Calculated properties

Ag3TaSSe3 [R3m] / DFT-PBEsol / elastic Debye temperature: 161.9 K
CsTl2InCl6 [R3] / DFT-PBEsol / elastic Debye temperature: 94.71 K
Ti2N2O [Cmc2_1] / DFT-PBEsol / elastic Debye temperature: 415.4 K
PtPbSe [Pca2_1] / DFT-PBEsol / elastic Debye temperature: 229.3 K
CsScGeBr3Cl3 [P1] / DFT-PBEsol / elastic Debye temperature: 118.5 K
CdZr2N [R-3m] / DFT-PBEsol / elastic Debye temperature: 385.0 K
HfZrNiSi3 [Amm2] / DFT-PBEsol / elastic Debye temperature: 394.1 K
Cs2SN2 [R-3m] / BEEF-vdW / elastic Debye temperature: 152.8 K